Computed values

Crystal  Space group  Case  Functional  Remark  Result
the reaction CH3C(C)(CH2)NH2* → CH3C(C)CH2* + NH2* on Mo/N-terminated β-Mo2N(001)  -  -  rev-vdW-DF2  this method missed its lab check  energy barrier for the surface reaction from the adsorbed initial state 1.02 eV
amorphous In-Zn oxide (In:Zn = 1:3)  -  O atom (bonded to 1 In and 3 Zn; 3.91 Å from the defect) at interstitial H (charge -1; as H on metal; nearest metals Zn at 1.8 Å, Zn at 1.9 Å, In at 2.1 Å, Zn at 2.9 Å and Zn at 3.0 Å)  r2SCAN  such values missed their lab check; a learned potential made the glass; usually not the lowest form at this charge  ¹⁷O quadrupolar coupling constant C_Q 3.49 MHz; η (EFG) 0.82
amorphous WO₃ with 4.1 OH/nm² (model of the native oxide on W)  -  reaction [C2H3O2]* + Ru(EtCp)2 → EtCp* + [C2H3O2]Ru(EtCp) (Ru(EtCp)2 = bis(ethylcyclopentadienyl)ruthenium) at a full inhibitor layer of acetic acid (bound by AcOH + OH* → C2H3O2* + H2O; 3.4 per nm²), surface cell area 1.46 nm²  r²SCAN+rVV10  not checked against measurements; one patch of a glass that a learned potential made  overall energy change of reaction from isolated reactants to isolated products 3.20 eV
gaseous ZrCpH2  -  name: (cyclopentadienyl)dihydridozirconium  ωB97M-V//ωB97X-D3(BJ)  -  cation energy change on optimisation from the neutral molecule's geometry -0.40 eV; ΔE_relax (anion, neutral geometry → anion geometry) -0.16 eV
monoclinic La-Ni-Ga compound La₃Ni₄Ga₂  C2/m  r2SCAN-relaxed structure, b < c < a  PBEsol + Boltzmann transport with a constant mean free path  the same calculation in r2SCAN missed its lab check  apparent carrier density 1/(e·abs(⟨RH⟩)) at 295 K 4.43 ×10²² cm⁻³; μH(295 K) per nm of mean free path 0.802 cm² V⁻¹ s⁻¹
vacancy-compensated Er-doped HfO₂ (monoclinic, P21/c) with 18.8% Er on cation sites and 4.69% vacancies on O sites  -  cell and ions relaxed to zero stress, single Hf₂₆Er₆O₆₁ SQS cell  HSE06  not checked against measurements; 4f levels left out  calculated E_gap (counting any defect levels) 5.36 eV
gas-phase ion-pair formation e⁻ + BCpCl2 → BCl2⁺ + Cp⁻ + e⁻  -  -  B2GP-PLYP-D3(BJ)//ωB97X-D3(BJ)  not checked against measurements  thermodynamic threshold (T = 0 K) 9.11 eV
methylated amorphous SiO2 (a model of SiOCH), with 2.8 Si-CH3 and 1.4 OH per nm²  -  reaction Ru(tmm)(CO)3 → Ru(tmm)(CO)2* + CO (Ru(tmm)(CO)3 = tricarbonyl(trimethylenemethane)ruthenium) at a full inhibitor layer of butyl(dimethylamino)dimethylsilane (bound by SiMe2(nBu)(NMe2) + H* → SiC6H15* + C2H7N; 0.7 per nm²), 1.45 nm² cell  r²SCAN+rVV10  not checked against measurements; one patch of a glass that a learned potential made; the slab may have a lower form  energy of the adsorbed products relative to the separated reactants 1.37 eV; overall energy change of reaction from isolated reactants to isolated products 1.61 eV
low-density amorphous structure of InGaZnO₄ at 5.24 grams per cubic centimetre  -  O atom (bonded to 1 In, 1 Ga and 1 Zn; 2.26 Å from the defect) at interstitial H (charge -1; as H on metal; nearest metals Ga at 1.6 Å, Ga at 1.8 Å, Ga at 2.6 Å, Zn at 2.7 Å and Zn at 3.4 Å)  LAK on r²SCAN geometries  such values missed their lab check; a learned potential made the glass; usually not the lowest form at this charge  ¹⁷O quadrupolar coupling constant C_Q 4.71 MHz
Hf-doped BaTiO₃ perovskite (6 Hf replacing Ti per 8 f.u.)  -  one quasi-random cell, stress-free, space group Pmc21, pseudocubic axes a ≤ b ≤ c  LDA  not checked against measurements; its symmetry isn't settled; includes local shifts around the defects  average a-axis polar displacement of titanium atoms 0.000 Å; polar displacement parallel to b averaged over titanium sites 0.000 Å; site-averaged Ti polar displacement δc 0.154 Å
CH₂F₂/Si(100)-(2×1) with OH and H on opposite ends of each dimer and every OH on the same side of the row  -  associative (non-dissociative) adsorption at 0.85 nm⁻²  r²SCAN+rVV10  -  deformation energy of the surface 0.05 eV; ΔE_def of the adsorbate 0.01 eV; ΔE_int of the deformed adsorbate and slab -0.41 eV; nonlocal correlation contribution to the adsorption energy (dispersion) -0.17 eV; ΔZPE_ads 0.03 eV; highest-frequency harmonic mode of the adsorbate 3154 cm^-1
(Ca, Ta)-codoped w-GaN with Ca on 25% and Ta on 12.5% of cation sites  -  stress-free, Ga₃₀Ca₁₂Ta₆N₄₈ SQS supercell, one configuration, monodomain  PBEsol  the same calculation in r2SCAN+rVV10 missed its lab check; functionals disagree widely  d33 7.4 pm/V; effective piezoelectric coefficient d33,f of a clamped film along c 2.76 pm/V
Si₄O₅N₂ in the amorphous state  -  reaction Si-O + HF → Si-F + H-O of one molecule with one Si-O bond, for one representative 1.62 Å Si–O bond, attacked Si coordinated by 4 O, leaving O by 2 Si, Si–O–Si angle 131°  r²SCAN+rVV10  this method missed its lab check on reaction energies; a learned potential made the glass  ΔrE relative to the infinitely separated molecule and glass, negative if exoergic 0.18 eV
orthorhombic hafnium oxide (HfO₂)  Pca2₁  interstitial Si (Siᵢ) diffusion, path: the lowest for long-range travel along one line, charge 0  PBEsol  a rival form or path lies close; not checked against measurements  migration volume ΔVm = ∂Em/∂P 10.4 Å^3; strain derivative of the migration barrier for biaxial strain in the (001) plane (tensile positive) -100 meV/%; dE_m/dε (uniaxial stress ∥ [100], tensile ε > 0) 13 meV/%
TiCl₂ adsorbed at the Al-terminated γ-TiAl(110) surface  -  -  rev-vdW-DF2  this method missed its lab check  energy of formation from Ti(s), HCl(g) and H₂(g) -3.77 eV
the gas-phase dissociative ionization e⁻ + Ru(CO)2(PMe3) → Ru(CO)2 + PMe3⁺ + 2 e⁻  -  -  B2GP-PLYP-D3(BJ)//ωB97X-D3(BJ)  not checked against measurements  thermodynamic threshold (T = 0 K) 9.83 eV